Simulation summary

Calculations on rhombohedral FeLa2BiO6 in R-3, rhombohedral (ε = +1.6% along [1-100], all other strain components zero) with r²SCAN yield a mean nearest-neighbour distance of 2.143 Å, a minimum first-shell distance around O of 2.040 Å and a longest O bond length in the first coordination shell of 2.055 Å.

With GGA-PBEsol, we obtain for orthorhombic HfNbTi2O8 in Cmm2, orthorhombic (ε = +2% along [100], all other strain components zero) a mean nearest-neighbour distance of 1.986 Å, a minimum first-shell distance around O of 1.943 Å and a longest O bond length in the first coordination shell of 2.080 Å.

With GGA-PBE, we obtain for a sheet of NiO (+0.8% uniaxial strain in its plane, at right angles to a shortest lattice vector) a mean nearest-neighbour distance of 1.922 Å, a geometric thickness (center to center of the outermost atoms) of 0.000 Å, a minimum first-shell distance around O of 1.922 Å, a longest O bond length in the first coordination shell of 1.922 Å and a transverse in-plane strain ε_trans of -0.420 %.

Calculations on tetragonal Al2MnAg in P4/mmm, tetragonal (cell parameters taken from Al2MnCu) with GGA-PBE yield a mean nearest-neighbour distance of 2.533 Å and a mean distance d_avg of the 12 nearest atoms from the Ag site of 2.768 Å.

Calculations on cubic TlMnLaMoO6 in F-43m, cubic (cell parameters taken from TlMgLaMoO6) with GGA-PBE yield a mean nearest-neighbour distance of 2.140 Å and a mean distance d_avg of the 6 nearest atoms from the Mn site of 2.051 Å.

With GGA-PBEsol, we obtain for tetragonal ReMoO6 in P4/mmm, tetragonal (cell parameters taken from CrMoO6) a mean nearest-neighbour distance of 1.842 Å and a mean distance d_avg of the 6 nearest atoms from the Re site of 1.843 Å.

Calculations on rhombohedral K4PBr in R-3m, rhombohedral (cell parameters taken from K4PCl) with GGA-PBEsol yield a mean nearest-neighbour distance of 3.157 Å and a mean distance d_avg of the 8 nearest atoms from the Br site of 3.451 Å.

Calculations on orthorhombic ordered Sc0.75In0.25N in Cmmm, orthorhombic (ε = +2% along [001], all other strain components zero) with GGA-PBE yield a mean nearest-neighbour distance of 2.265 Å, a minimum first-shell distance around In of 2.338 Å and a longest In bond length in the first coordination shell of 2.355 Å.

Calculations on a sheet of Sb2Te3 (antimony tritelluride) (uniaxial strain of -1.6% parallel to the shortest primitive vector) with GGA-PBE yield a mean nearest-neighbour distance of 3.044 Å, a geometric thickness (center to center of the outermost atoms) of 7.455 Å, a minimum first-shell distance around Te of 3.008 Å, a longest Te bond length in the first coordination shell of 3.188 Å and a transverse in-plane strain ε_trans of 0.373 %.

Calculations on rhombohedral AsI3 (arsenic(III) iodide) in R-3, rhombohedral with r²SCAN+D3(BJ) (remark: doubtful) yield a mean nearest-neighbour distance of 2.670 Å, a minimum first-shell distance around As of 2.670 Å and a longest As bond length in the first coordination shell of 3.211 Å.

Calculations on tetragonal PrBiTe2Cl2 in P4mm, tetragonal (ε = +1% along [110], all other strain components zero) with PBE+D3(BJ) yield a mean nearest-neighbour distance of 2.921 Å, a minimum first-shell distance around Bi of 2.940 Å and a longest Bi bond length in the first coordination shell of 3.321 Å.

Calculations on monoclinic InGa2Al3N6 in Cm, monoclinic ((010)-plane biaxial strain: +2.4%, cell clamped out of plane) with GGA-PBE yield a mean nearest-neighbour distance of 1.960 Å, a minimum first-shell distance around Ga of 1.969 Å and a longest Ga bond length in the first coordination shell of 2.095 Å.

With GGA-PBEsol, we obtain for trigonal CdHg2Te3 in P3m1, trigonal a mean nearest-neighbour distance of 2.821 Å, a unit cell dimension a of 4.614 Å, a unit cell dimension c of 11.28 Å and a mean distance d_avg of the 4 nearest atoms from the Te site of 2.824 Å.

Calculations on 2H-gold (+5.4% shear, axes [1-100] and [0001]) with GGA-PBE yield a mean nearest-neighbour distance of 2.912 Å, a minimum first-shell distance around Au of 2.912 Å and a longest Au bond length in the first coordination shell of 3.069 Å.

With r²SCAN, we obtain for In2Ge2O7 in Fd-3m (+2% biaxial strain in the (001) plane, other dimensions held) a mean nearest-neighbour distance of 1.972 Å, a minimum first-shell distance around In of 2.140 Å and a longest In bond length in the first coordination shell of 2.140 Å.

Calculations on a sheet of ordered GeS0.5Se0.5 (ε_biax = +0.5% in plane) with GGA-PBEsol yield a mean nearest-neighbour distance of 2.442 Å, a geometric thickness (center to center of the outermost atoms) of 2.489 Å, a minimum first-shell distance around Se of 2.514 Å and a longest Se bond length in the first coordination shell of 2.644 Å.

With GGA-PBE, we obtain for Sr2TiRuO6 in P4/mmm (+3% biaxial strain in the (001) plane, other dimensions held) a mean nearest-neighbour distance of 2.152 Å, a minimum first-shell distance around Ru of 1.944 Å and a longest Ru bond length in the first coordination shell of 2.063 Å.

Calculations on hexagonal Li2Ga in P-62m, hexagonal (cell parameters taken from Ag2Ga) with GGA-PBEsol yield a mean nearest-neighbour distance of 2.713 Å and a first-shell ⟨d⟩ at the Li site of 2.874 Å.

With GGA-PBE, we obtain for monoclinic Ga5AlP6 in Cm, monoclinic (+2.25% shear, axes [001] and [010]) a mean nearest-neighbour distance of 2.374 Å, a minimum first-shell distance around Ga of 2.374 Å and a longest Ga bond length in the first coordination shell of 2.395 Å.

Calculations on hexagonal Pt2Si (diplatinum silicide) in P-62m, hexagonal ((0001)-plane biaxial strain: -4.5%, cell clamped out of plane) with GGA-PBEsol yield a mean nearest-neighbour distance of 2.356 Å, a minimum first-shell distance around Pt of 2.297 Å and a longest Pt bond length in the first coordination shell of 2.788 Å.

Calculations on α-silicon nitride (+3% shear, axes [1-100] and [0001]) with GGA-PBE yield a mean nearest-neighbour distance of 1.739 Å, a minimum first-shell distance around Si of 1.726 Å and a longest Si bond length in the first coordination shell of 1.768 Å.

Calculations on tetragonal Sr2NiCoO6 in P4/mmm, tetragonal ((100)-plane biaxial strain: -3.6%, cell clamped out of plane) with GGA-PBEsol yield a mean nearest-neighbour distance of 1.984 Å, a minimum first-shell distance around Ni of 1.843 Å and a longest Ni bond length in the first coordination shell of 1.856 Å.

With GGA-PBEsol, we obtain for rhombohedral CdMnSSe in R3m, rhombohedral ((0001)-plane biaxial strain: +2%, cell clamped out of plane) a mean nearest-neighbour distance of 2.666 Å, a minimum first-shell distance around S of 2.603 Å and a longest S bond length in the first coordination shell of 2.755 Å.

With GGA-PBEsol, we obtain for orthorhombic Hf2ZrTiO8 in Cmmm, orthorhombic ((010)-plane biaxial strain: +2.4%, cell clamped out of plane) a mean nearest-neighbour distance of 2.043 Å, a minimum first-shell distance around Zr of 2.081 Å and a longest Zr bond length in the first coordination shell of 2.149 Å.

With LDA, we obtain for a sheet of SnS (tin(II) sulfide) (cell parameters taken from SnSe) a mean nearest-neighbour distance of 2.537 Å, a geometric thickness (center to center of the outermost atoms) of 2.710 Å and a mean distance d_avg of the 5 nearest atoms from the S site of 2.892 Å.

Calculations on chalcopyrite copper indium diselenide in I-42d, tetragonal (+0.75% shear, axes [100] and [001]) with r²SCAN yield a mean nearest-neighbour distance of 2.471 Å, a minimum first-shell distance around Cu of 2.422 Å and a longest Cu bond length in the first coordination shell of 2.424 Å.

With GGA-PBEsol, we obtain for rhombohedral W3CP2 in R32, rhombohedral (cell parameters taken from Ta3CP2) a mean nearest-neighbour distance of 2.406 Å and a mean distance d_avg of the 6 nearest atoms from the W site of 2.442 Å.

With GGA-PBEsol, we obtain for GaAl2As3 in I-4m2 (+2% uniaxial strain along [001], other dimensions held) a mean nearest-neighbour distance of 2.473 Å, a minimum first-shell distance around Al of 2.473 Å and a longest Al bond length in the first coordination shell of 2.476 Å.

With GGA-PBEsol, we obtain for TiNbO4 in Cmmm (+3.38% shear strain between [001] and [010]) a mean nearest-neighbour distance of 1.983 Å, a minimum first-shell distance around Ti of 1.971 Å and a longest Ti bond length in the first coordination shell of 1.990 Å.

With GGA-PBE, we obtain for PtPdSi2 in P21/m (+2.25% shear strain between [010] and [001]) a mean nearest-neighbour distance of 2.444 Å, a minimum first-shell distance around Pd of 2.443 Å and a longest Pd bond length in the first coordination shell of 2.929 Å.

With GGA-PBE, we obtain for orthorhombic Ba2Ge in Pnma, orthorhombic (ε = +2% along [100], all other strain components zero) a mean nearest-neighbour distance of 3.377 Å, a minimum first-shell distance around Ba of 3.361 Å and a longest Ba bond length in the first coordination shell of 3.694 Å.

With r²SCAN, we obtain for WZ indium(III) arsenide (cell parameters taken from InP) a mean nearest-neighbour distance of 2.555 Å and a mean distance d_avg of the 4 nearest atoms from the As site of 2.556 Å.